| compound | space group | case | method | remark | defect formation energy [eV] |
|---|---|---|---|---|---|
| Ga4Al3N7 | Cm | neutral nitrogen vacancy defect (VN) (site 5 of 7), 28-atom cell, from the pure elements | r2SCAN+D3(BJ) | - | 4.72 |
| SrZnBiSb | C2/m | neutral Zn vacancy, 32-atom cell, from the pure elements | HSE06 | doubtful: it includes the strain energy of another functional's geometry | 0.65 |
| Ti3Ta2Al2C3 | R3m | neutral titanium vacancy defect (VTi) (site 2 of 3), 40-atom cell, from the pure elements | r2SCAN+SOC | doubtful: it includes the strain energy of another functional's geometry | 4.94 |
| Ba2NbN3 | C2/c | neutral N vacancy (site 4 of 4), 24-atom cell, from the pure elements | MACE-MPA-0 (machine-learned potential) | - | 2.87 |
| La6AsP2Te3 | P-1 | neutral Te vacancy (site 1 of 2), 36-atom cell, from the pure elements | r²SCAN | - | 4.41 |
| TiMo3S4Se4 | P3m1 | neutral Se vacancy (site 1 of 4), 36-atom cell, from the pure elements | r²SCAN | doubtful: it includes the strain energy of another functional's geometry | 2.87 |
| Pt5Se9Te | P3m1 | neutral selenium vacancy defect (VSe) (site 2 of 9), 60-atom cell, from the pure elements | MS-B86bl | doubtful: it includes the strain energy of another functional's geometry | 1.67 |
| Sn7Ge2Si7 | P2 | neutral Sn-on-Ge antisite, 32-atom cell, from the pure elements | OFR2 | doubtful: it includes the strain energy of another functional's geometry | -0.02 |
| Ti4CoPd | P4/mmm | neutral Ti vacancy (14-fold site), 24-atom cell, from the pure elements | r²SCAN | - | 2.46 |
| Fe3CoPd2Ni6 | Pm | neutral cobalt-on-palladium antisite defect (CoPd) (next to 4 Fe, 6 Ni and 2 Pd), 24-atom cell, from the pure elements | r²SCAN | - | 0.08 |
| CaHfAg2Sb4 | P4mm | neutral antimony self-interstitial (Sb_i), 32-atom cell, from the pure elements | PBEsol | - | 2.63 |
| Ti6Sn2O | P-3m1 | neutral oxygen self-interstitial (O_i), 27-atom cell, from the pure elements | PBEsol | - | -3.28 |
| Ta3Nb2N5 | P-6m2 | neutral Nb vacancy, 40-atom cell, from the pure elements | r2SCAN+SOC | - | 3.97 |
| Ti4P3 | I-43d | neutral phosphorus self-interstitial (P_i), 28-atom cell, P-rich | rVV10 | - | 4.05 |
| Zn8S3Te5 | Pm | neutral Zn vacancy (site 1 of 8), 32-atom cell, from the pure elements | r²SCAN | - | 2.54 |
| WMo5C3 | Cm | neutral molybdenum vacancy defect (VMo) (site 4 of 5), 36-atom cell, from the pure elements | HSE06 | doubtful: it includes the strain energy of another functional's geometry | 2.65 |
| Ag4InBi | F-43m | neutral silver-on-indium antisite defect (AgIn), 24-atom cell, from the pure elements | PBEsol | - | 0.58 |
| Ti8Al4C3N | P2/m | neutral nitrogen self-interstitial (N_i), 32-atom cell, from the pure elements | SCAN+rVV10 | doubtful: it includes the strain energy of another functional's geometry | -1.60 |
| Pt2STe3 | - | neutral sulfur vacancy defect (VS) in a sheet, 36-atom cell, from the pure elements | PBEsol | - | 1.72 |
| VPt2Pd | P4/mmm | neutral V-on-Pd antisite, 32-atom cell, from the pure elements | PBEsol | - | -0.45 |
| HfSn4S3Se7 | P3m1 | neutral H interstitial, 45-atom cell, from the pure elements | r2SCAN+rVV10 | - | 0.90 |
| RhCo3 | P6_3/mmc | neutral carbon interstitial defect (C_i), 24-atom cell, Co-rich | PET-OMat-S (machine-learned potential) | - | 0.83 |
| Hf5Zr3N2 | C2/c | neutral O interstitial, 40-atom cell, from the pure elements | r²SCAN | - | -5.55 |
| Hf4CuGa | P4/mcc | neutral Hf vacancy, 24-atom cell, from the pure elements | r²SCAN | - | 2.92 |